Simulation summary

crystal  space group  case  method  total gallium spin population [electrons]  total lithium spin population [electrons]  total oxygen spin population [electrons]  total tin spin population [electrons]
beta-Ga2O3  C2/m  Sn_Ga-Li_Ga complex, charge +1, spin 1, on the Ga site with 4 O at a mean 1.84 Å and the Ga site with 6 O at a mean 2.00 Å, about Cs symmetry  DD-PBE0 on HSE06 geometries  -0.04  -0.01  2.05  0.00